At the r2SCAN on r2SCAN+rVV10 geometries level, Mg substituting for Al paired with O substituting for N at the 180° domain wall on (10-10) in wurtzite AlN (IDB* (zigzag) domain wall, defect charge 0, positions (0.333, 0.667, 0) and (-0.333, 0.333, 0) in units of the non-polar parent lattice vectors, 93 Å² of wall per defect) (remark: not checked against measurements) shows a defect–wall interaction energy, with attraction counted as positive of 0.204 eV and an absolute difference in defect energy between the two domains of 0.000 eV.

According to r2SCAN+rVV10, HfO2 (polar orthorhombic Pca2₁) doped with Sr on 3.12% of the cation sublattice and charge-balanced by vacancies on 1.56% of O sites (Hf31SrO63 SQS supercell, one configuration, matched to the polar phase's (111) plane at +3% biaxial strain, own lowest-energy orientation) (remark: not checked against measurements) has a total energy difference with respect to the Pca2_1 ferroelectric film of 0.0 meV per formula unit.

According to PBEsol on HSE06 geometries, N on O's site next to interstitial H in monoclinic HfO2 (space group P21/c) (charge -1, spin 1/2, on the O site with 3 Hf at a mean 2.08 Å, about C1 symmetry, nucleus: Hf with 6 O at 2.11 to 2.25 Å, 1 N at 2.15 Å and 1 H at 2.39 Å, with the most spin) (remark: this charge is never the stable one) has a Voronoi atomic spin population ρ of 0.197 electrons.

At the transition-state theory on rev-vdW-DF2//r2SCAN+rVV10 level, the reaction Ru(tmm)(CO)3 → Ru(CO)3* + tmm* (Ru(tmm)(CO)3 = tricarbonyl(trimethylenemethane)ruthenium) at a full inhibitor layer of bis(dimethylamino)dimethylsilane (bound by SiMe2(NMe2)2 → SiC4H12N* + C2H6N*; 1.3 per nm²), less one molecule per cell, on bare C54-TiSi2(001) (1.57 nm² cell, gas at 10 Pa) (remark: not checked against measurements; an upper limit; other bonds change too; the slab has a lower form; with estimated vibrations) shows a log₁₀ of the net reaction rate per surface site (s⁻¹) at 150 °C, side reactions ignored of 4.2, a log₁₀ of the net reaction rate per surface site (s⁻¹) at 250 °C, side reactions ignored of 4.2 and a log₁₀ of the net reaction rate per surface site (s⁻¹) at 350 °C, side reactions ignored of 4.1.

According to r²SCAN, Al2O3 (space group R-3c) (corundum lattice, sheared along [1-100] on the (11-20) plane, remaining stresses kept at zero) has a lowest Christoffel eigenvalue ρv² over all propagation directions at 10.5% shear strain of 81.0 GPa and a lowest Christoffel eigenvalue ρv² over all propagation directions at 14% shear strain of 44.8 GPa.

At the r2SCAN + T-matrix and Boltzmann transport level, Al on Ge's site in diamond-cubic Ge (space group Fd-3m) (charge -1, no free-carrier scattering) (remark: this method missed its lab check on dopants that give free carriers) shows a lattice thermal conductivity at 300 K for a defect concentration of 1 × 10¹⁷ cm⁻³ of 60.4 W m⁻¹ K⁻¹, a lattice thermal conductivity (LTC) with 1 × 10^18 defects/cm^3 at T = 300 K of 60.3 W m⁻¹ K⁻¹, a 300 K lattice thermal conductivity at a defect density of 1E19 cm-3 of 59.2 W m⁻¹ K⁻¹, a lattice thermal conductivity at 300 K for a defect concentration of 1 × 10²⁰ cm⁻³ of 51.1 W m⁻¹ K⁻¹ and a lattice thermal conductivity at 300 K for a defect concentration of 1 × 10²¹ cm⁻³ of 29.1 W m⁻¹ K⁻¹.

According to LAK on r2SCAN geometries, an O atom (neighbours Ga at 1.81 Å (which has 4 O), Zn at 1.99 Å (4 O), Zn at 2.01 Å (3 O); 2.86 Å from the defect) at an O vacancy holding one H (charge 0; as H on metal; the missing O was bonded to 1 Ga and 3 Zn; nearest metals Ga at 1.9 Å, Zn at 2.4 Å, Zn at 2.6 Å, Ga at 2.8 Å and Zn at 2.9 Å) in amorphous GaZnO_x (Ga/Zn = 1/1) (remark: a learned potential made the glass; this form is never the stable one in HSE06) has a s-channel spin population in the atom's projector augmented-wave sphere of 0.005 electrons and a n_p↑ − n_p↓ within the atomic PAW sphere of 0.068 electrons.

According to HSE06 (relaxed in HSE06), substitutional F at the O site in a-InGaZnO with In:Ga:Zn = 1:1:2 (nearest neighbors of the original O atom: In (2.04 Å), Zn (2.07 Å), Zn (2.10 Å), In (2.17 Å)) (remark: a learned potential made the glass; not checked against measurements; one site in one model) has a trap depth E_c − E_t (+/-) of -0.11 eV.

At the optB88-vdW//r2SCAN+rVV10 level, the reaction MoCp2H2 → C10H11Mo* + H* (by C-H scission; MoCp2H2 = bis(cyclopentadienyl)dihydridomolybdenum) on clean Ru(0001) (in-plane cell area 1.01 nm²) (remark: r2SCAN+rVV10 missed its lab check on barriers; crowded by its periodic images; the adsorbed molecule has a nearly broken bond) shows a barrier height measured from the adsorbed state of 0.95 eV.

At the rev-vdW-DF2 level, an ordered monolayer of the thiol C11H24S (R-SH → RS* + H*, R = undecyl, H* on a surface anion) on clean (-111) surface of monoclinic ZrO2 (4.51 molecules per square nanometre, with 2 in the computational cell) (remark: not checked against measurements; protons moved, so the layer isn't quite the equation's product) shows a reaction energy per molecule relative to the uncoated surface and gas-phase molecules (negative = favorable) of -1.94 eV and a monolayer formation energy per unit area from the uncoated surface and the gas (negative if favourable) of -8.8 eV/nm².

According to r²SCAN, Mg on Ga's site next to a vacancy of N in wurtzite GaN (space group P63mc) (charge 0) (remark: such values missed their lab check) has an initial-state N 1s core-level binding-energy shift relative to the perfect crystal, averaged over 3 atoms 2.5 Å from the defect center of -0.69 eV, an initial-state N 1s core-level binding-energy shift relative to the perfect crystal, averaged over 5 atoms 3.3 Å from the defect center of 0.16 eV, an initial-state N 1s core-level binding-energy shift relative to the perfect crystal (single atom 4.1 Å from the defect center, lower value of the 2 inequivalent sites at that distance) of -0.04 eV and an initial-state chemical shift of the nitrogen 1s binding energy, referenced to the perfect lattice, for the atom with the higher value of 2 distinct kinds lying 4.1 Å from the centre of the defect of 0.16 eV.

According to HISS, B on Si's site next to interstitial H in α-quartz SiO2 (space group P3221) (net spin 1 μB at charge +1 and 0 μB at charge 0) (remark: such values missed their lab check) has a vertical PL energy, conduction band electron captured by the defect at q = +1 of 6.14 eV and a vertical optical transition energy for hole ionization at q = +1 of 2.83 eV.

At the rev-vdW-DF2//r2SCAN+rVV10 level, the reaction Si-H* + Hf(NEtMe)4 → Si-NEtMe* + HfH(NEtMe)3 (ligand's swap with surface hydrogen) on Si(100)-(2×1) with H-Si-Si-H surface dimers (in-plane supercell area 1.18 nm²) (remark: not checked against measurements) shows an E_ads of the unreacted molecule (negative = bound) of -0.81 eV, a net reaction energy including product desorption, from separated reactants to separated products of 0.40 eV, a reaction energy excluding product desorption (separated reactants to adsorbed products) of -0.37 eV and a desorption energy of the gaseous product of 0.76 eV.

According to harmonic transition-state theory on rev-vdW-DF2, the reaction SiCl2* → SiCl* + Cl* on Si-terminated ZrSi2(021) (axes c < a < b) (remark: this method missed its lab check on barriers; the saddle is mainly another motion than the bond's breaking) has a log10 of the forward rate constant in s⁻¹ at 200 °C of 10.0, a log10 of the forward rate constant in s⁻¹ at 300 °C of 10.4, a log10 of the forward rate constant in s⁻¹ at 400 °C of 10.7, a log10 of the site-normalized backward rate constant in s⁻¹ at unit coverages, 300 °C of 2.9 and a common logarithm of the reaction probability per molecule striking the surface from the gas at 300 °C of 0.0.

According to r2SCAN with HSE06 band edges, O on Si's site in FeSi-type RuSi (space group P213) (in the growth that favours it most, with chemical potentials relative to the elements of -3.87 eV for O and -1.32 eV for Si) (remark: an unsure finite-size correction; not checked against measurements) has a defect formation energy of the 0 charge state for E_F at the valence band edge of 4.03 eV and a formation energy (E_F = E_g/2) of 4.03 eV.

According to TASK on r2SCAN geometries, InGaZnO4 (space group R3m) doped with 1.4×10²¹ cm⁻³ W on 11.1% of the Zn sites (Ga and Zn on separate crystal planes, periodically arranged neutral dopants, cell fixed to the undoped r2SCAN one, site point group m, spin-orbit interaction omitted) (remark: not checked against measurements) has a penetration of the Fermi level into the conduction band of 1.758 eV.

According to binary-encounter-Bethe (BEB) theory on Hartree-Fock orbitals with an ωB97M-V threshold, gaseous YCl2(OiPr) (name: dichloro(isopropoxo)yttrium) (remark: not checked against measurements; Hartree-Fock's electronic state may differ from DFT's) has a Maxwellian EII rate coefficient at kT_e = 2 eV of 3.1e-16 m³/s, a Maxwellian EII rate coefficient at kT_e = 3 eV of 3.1e-15 m³/s, a Maxwellian EII rate coefficient at kT_e = 5 eV of 2.3e-14 m³/s and a Maxwellian EII rate coefficient at kT_e = 10 eV of 1.3e-13 m³/s.

According to r2SCAN with semicore states, an O atom (bonded to 3 In and 1 Zn at 1.95 to 2.28 Å) in amorphous InZnO_x (In/Zn = 1/1) (sample 1, generated by quenching, no defect introduced) (remark: such values missed their lab check; a learned potential made the glass) has an electric quadrupole coupling constant C_Q of the O-17 nucleus of 2.07 MHz.

At the r2SCAN+rVV10 level, a Si dangling bond with mixed back-bonding (two C, one N) near nitrided-SiO<sub>2</sub>-covered 4H-SiC(11-20) (0.6 Å into the 4H-SiC from interface 1, total charge 0, reaction: Si• + H2O → Si-OH + H) (remark: one path at one site in one model; an end point may not be fully relaxed; the path dips below its end; not checked against measurements) shows a final-state energy on the reaction path, measured from the unreacted neutral dangling bond and isolated H2O of -0.22 eV.

At the PBE0-D3(BJ)//ωB97X-D3(BJ) level, the gas-phase ion-pair formation e⁻ + Rh(allyl)(CO)3 → Rh(CO)3⁻ + allyl⁺ + e⁻ (remark: not checked against measurements) shows a 0 K thermochemical limit for the reaction of 8.08 eV.

According to ωB97M-V//PBE0-D3(BJ), the gas-phase reaction Ga(GeH3)Cl2 → GaCl2 + GeH3 (remark: not checked against measurements) has a BDE_298 of 270.1 kJ/mol, a ΔG_rxn at 298 K and 1 bar of 226 kJ/mol, a ΔG_rxn at 500 K and 1 bar of 194 kJ/mol and a ΔG_rxn at 700 K and 1 bar of 163 kJ/mol.

At the HSE06 level, a missing oxygen atom in hexagonal La2O3 (space group P-3m1) (O site in a shell of 6 La, mean radius 2.73 Å, charge states +2 and +1 with net moments of 0 μB and 1 μB respectively, the +2 state being metastable) (remark: the host also self-traps holes; such values missed their lab check) shows an emission linewidth at 0 K for hole capture by the +1 charge state of 0.39 eV.

At the r2SCAN on r2SCAN+rVV10 geometries level, a surface Mo atom (bonded to H and 10 Mo, and to Si of the adsorbate; 0.1 Å above the adsorbate-free surface's top heavy atom; one of 3 alike) beside the adsorbed product of the step SiH3* → SiH2* + H* (earlier: SiH4 dissociates at its bond to H) on clean Mo(110) (at a coverage of 0.89/nm²) (remark: the product may have lower forms) shows a Q_Bader of Mo (ground state) of 0.15 e, a Bader charge on Mo in the core-hole state, including the charge of the hole of -0.34 e and an initial-state Mo 3d5/2 CLS range over like atoms (max − min) of 0.21 eV.

According to optB88-vdW//r2SCAN+rVV10, the reaction Mo(CO)5* + H2 → Mo(CO)4(H2)* + CO on β-Si3N4(0001) with 6.0 OH and 6.0 NH per nm², carrying the product of Mo(CO)6 → Mo(CO)5* + CO (in-plane cell area 1.50 nm²) (remark: not checked against measurements; the slab has a lower form) has a reaction energy to the adsorbed products, relative to the separated reactants of 0.79 eV, a net reaction energy with reactants and products at infinite separation of 1.04 eV and a desorption energy of the gaseous by-product of 0.26 eV.